{"formula": "orthorhombic Ag2 S3", "sg": "Cmcm, #63", "xc": "HSE", "calculated energy band gap [eV]": 1.0}
{"formula": "orthorhombic Ge1 Li2 O5 Ti1", "sg": "Pmn2_1, #31", "xc": "HSE", "calculated smallest valence-to-conduction band separation at the same k-point [eV]": 5.81}
{"formula": "triclinic I10 Pd1 Sc6", "sg": "P-1, #2", "xc": "HSE", "calculated energy band gap [eV]": 1.0}
{"formula": "orthorhombic Ba2 Sb2 Zn1", "sg": "Ibam, #72", "xc": "HSE", "calculated energy band gap [eV]": 0.8}
{"formula": "rhombohedral Bi3 Pt2 Sn4", "sg": "R-3m, #166", "xc": "r²SCAN", "mean atomic volume [Å^3/atom]": 27}
{"formula": "K3LuV2O8", "sg": "P-3m1", "xc": "HSE", "calculated energy band gap [eV]": 5.0}
{"formula": "monoclinic Bi7 I3 Ir2", "sg": "Cm, #8", "xc": "HSE", "calculated smallest valence-to-conduction band separation at the same k-point [eV]": 0.85}
{"formula": "monoclinic Cl5 O6 Si2 Y3", "sg": "C2/m, #12", "xc": "HSE", "calculated energy band gap [eV]": 6.1}